* LiMg2GaS4 (space group No. 121): r²SCAN+rVV10 magnetization M 0.00 μ_B/atom
* LiMgPdGa (space group No. 216), (311) slab: r²SCAN+rVV10 (remark: perhaps lowered by a distortion) surface formation energy 0.99 J/m²
* inverse perovskite Ti3InN, (100) slab: DFT-r2SCAN (remark: on the Ti2N side of (100), next to Ti) E_a(NH3* dissociation, r2SCAN) 0.87 eV, energy of the NH3 dissociation transition state with the r2SCAN functional -0.026 eV, DFT-r2SCAN energy of side-by-side NH3 dissociation products -1.90 eV
* In2GeS (space group No. 122), (211) slab: DFT-r2SCAN surface formation energy 0.56 J/m²
* stannite Ag2CdGeSe4 (space group No. 121): HSE06+D3 theoretical band gap E_g 0.96 eV
* GeSiTe3 (space group No. 162): r²SCAN+rVV10 crystal density 5.54 g/cm^3, E_compound − E_competing phases 10 meV atom⁻¹, cohesive energy of the solid 3.34 eV per atom, density of states at the Fermi level 0.46 per eV per atom
* V3Ru4Si (space group No. 166), (12-38) slab: DFT-r2SCAN surface formation energy 2.66 J/m²
* MgZn2S3 (space group Cmc21): HSE06+D3 theoretical minimum vertical gap between the valence and conduction bands 3.97 eV, crystal density 3.46 g/cm^3, E_compound − E_competing phases 45 meV atom⁻¹
* Ta2Nb6W (space group No. 2): DFT-r2SCAN V/N 17.7 A^3/atom
* ordered CaTe0.25S0.75 (space group No. 139): DFT-r2SCAN magnetization M 0.00 μ_B/atom
* La2SnO (space group No. 129): r²SCAN+rVV10 magnetization M 0.00 μ_B/atom
* Cd3GaO4 (space group No. 31): DFT-HSE06 magnetization M 0.00 μ_B/atom